First-principles data

Calculations on a (001)-oriented β-tellurium dioxide surface (Pbca) (outermost layer Te, subsurface 2 O, from the bulk band edges) with HSE06 yield a CBM depth below vacuum of 1.92 eV. With HSE06, we obtain for a random alloy of CuIn0.375Ga0.625Se2 (I-42d) a calculated bandgap energy of 1.10 eV.